* KSrBiCl6 [P-31c]: HSE computed energy gap 5.27 eV
* Cs2AgBiBr6 [Fm-3m]: r²SCAN+rVV10 shifted to the HSE06 gap n(0) 2.15, optical dielectric constant 4.63, refractive index at 589 nm 2.33, direct absorption edge (α = 1 μm⁻¹) 3.20 eV, computed onset–gap separation (E_onset − E_gap) 1.13 eV, direct absorption edge (α = 10 μm⁻¹) 3.20 eV
* Ba2Zn3In2 [C2/m]: r²SCAN real permittivity ε′ at 633 nm -0.05, imaginary permittivity ε″ at 633 nm 10
* K2LiGaAs2 [Cmce]: r²SCAN electron mass parallel to the a-axis 0.17 m₀, electron mass parallel to the b-axis 0.20 m₀, m_e* along c 0.20 m₀
* Sr2MnSbO6 [I4/m]: r²SCAN+U magnitude of the Mn quadrupole coupling constant 16.6 MHz, Mn NQR frequency ν_NQR (highest line) 4.97 MHz, principal EFG component V_zz at the Sb site -10.1 ×10²¹ V/m², asymmetry parameter of the electric field gradient at Sb 0.00, magnitude of the Sb quadrupole coupling constant 132 MHz, Sb NQR frequency ν_NQR (highest line) 39.6 MHz
* Sr(OH)Cl·2H2O [P4/nmm]: r²SCAN+rVV10 ab-plane effective electron mass 0.46 m₀, m_e* along c 0.51 m₀
* ScZn12 [I4/mmm]: r²SCAN real permittivity ε′ at 633 nm 5.3, imaginary permittivity ε″ at 633 nm 32
* Rh2Pt6Zn [P4_2/mnm]: r²SCAN formation enthalpy -0.16 eV/atom
* Ca2AgSn8 [P4/mmm]: r²SCAN (remark: metallic, and in good metals electrons carry most of the heat) ratio of bulk to shear moduli (K/G) 4.81, compressional wave velocity 3.15 km s⁻¹, transverse acoustic velocity 1.27 km s⁻¹, average speed of sound 1.44 km s⁻¹, Debye characteristic temperature 144 K, lower limit of lattice thermal conductivity 0.36 W/(m·K)
* FrCoFeF6 [Imma]: r²SCAN+U V/N 16.1 A^3/atom
* Sc2Mo2C3 [C2/m]: r²SCAN interband ε_2 averaged over 800–2500 nm 29
* K6Na3GaSb4 [P6_3/mmc]: r²SCAN+rVV10 Ga–Sb nearest-neighbor distance 2.60 angstrom, Na–Sb nearest-neighbor distance 3.30 angstrom, K–Na nearest-neighbor distance 3.42 angstrom
* Fe3AuN [Pm-3m]: r²SCAN elastic constant C11 344 GPa, elastic constant C12 128 GPa, elastic constant C44 76.9 GPa
* bismuth indate [Pcca]: r²SCAN mean Bader charge on bismuth atoms 1.93 e, mean Bader charge on indium atoms 1.90 e, mean Bader charge on oxygen atoms -1.28 e
* Nb12RhPt3 [Pmmm]: r²SCAN λ_dip (reflectance) 600 nm, reflectance at the dip 64 %
* C16H17NO4SZn [P2_1]: r²SCAN+rVV10 carbon 2p occupation number per atom 2.8, occupied C 2p band centre relative to the VBM -5.29 eV, oxygen 2p occupation number per atom 4.8, occupied O 2p band centre relative to the VBM -3.98 eV, sulfur 3p occupation number per atom 2.6, occupied S 3p band centre relative to the VBM -5.21 eV
* GdYRh2Ga [Imm2]: r²SCAN (ρλ)_max (worst transport axis) 37.1 ×10⁻¹⁶ Ω m²
* Hf4AgIn [Cmmm]: r²SCAN imaginary dielectric function ε_2 (interband only) at 3 eV 18, imaginary dielectric function ε_2 (interband only) at 5 eV 9.4
* Ca8AuIn2 [C2/m]: r²SCAN gold 5d occupation number per atom 9.8, centroid of the occupied Au 5d PDOS (E_F = 0) -4.53 eV, indium 5s occupation number per atom 1.7, centroid of the occupied In 5s PDOS (E_F = 0) -5.16 eV, indium 5p occupation number per atom 3.9, centroid of the occupied In 5p PDOS (E_F = 0) -1.09 eV
* RbLaCdSe3 [Cmcm]: r²SCAN bandgap (r2SCAN, SOC not included) 2.53 eV
* Ni12ZnSn3 [P4/mmm]: r²SCAN principal EFG component V_zz at the Zn site 0.93 ×10²¹ V/m², asymmetry parameter of the electric field gradient at Zn 0.00, magnitude of the Zn quadrupole coupling constant 2.74 MHz, Zn NQR frequency ν_NQR (highest line) 0.823 MHz
* Na6MnF8 [Fm-3m]: r²SCAN+U site-resolved magnetic moment (Mn) 4.23 Bohr magnetons
* ScPt2Ga [Cmcm]: r²SCAN magnitude of the Ga quadrupole coupling constant 17.2 MHz, Ga NQR frequency ν_NQR (highest line) 8.93 MHz
* Cs2LiMnCl6 [C2/m]: r²SCAN+U+rVV10 Weiss temperature 17 K